formula & symmetry & case & method & remark & result \\
\hline
CsGaH4 & Pnma & (100) surface, 4.9 Å film & vdW-DF-cx & doubtful: it includes the strain energy of another functional's geometry & surface energy per unit area 0.19 J m⁻² \\
Mo2 Se2 Te4 V1 & P3m1 & - & PBEsol+DMFT & - & largest paramagnetic-state d-shell local moment at long times 0.733 Bohr magnetons; instantaneous d-shell moment (maximum over sites) 1.914 Bohr magnetons \\
Ag7 Au2 Ga2 & C2/m & (110) surface plane, 13.9 Å film & vdW-DF2 & - & work function Φ 4.73 eV \\
Au1 C1 Co1 La2 & P4/mmm & - & PET-OMat-S (machine-learned potential) & - & bulk elastic modulus 90 GPa \\
Hf1 Se5 & Cmcm & - & MACE-MPA-0 (machine-learned potential) & doubtful: it includes the strain energy of another functional's geometry & formation energy -0.63 eV atom⁻¹ \\
Au2 Pb1 Sn3 Sr3 & Cm & - & DFT-PBEsol & - & mean nearest-neighbour (NN) distance of tin for a coordination number of 3 2.851 Å; mean nearest-neighbour (NN) distance of lead for a coordination number of 3 2.887 Å \\
Pt2SnSb3 & Pm & - & DFT-PBEsol & - & bulk elastic modulus 112 GPa \\
B4 Co1 Ni3 & Pm & - & PET-OMat-S (machine-learned potential) & - & average volume per atom 8.0 Å^3/atom \\